First-principles data

crystal	symmetry	functional	result
MgCoB	P4/nmm	DFT-r2SCAN	occupation n_3d per Co atom 8.0; centre of gravity of the occupied Co 3d states with respect to the Fermi energy -2.26 eV; occupation n_2p per B atom 3.0; centre of gravity of the occupied B 2p states with respect to the Fermi energy -3.73 eV
RbNdMo2O8	Pbcn, No. 60	DFT-r2SCAN	occupation n_2p per O atom 4.8; centre of gravity of the occupied O 2p states with respect to the top of the valence band -1.86 eV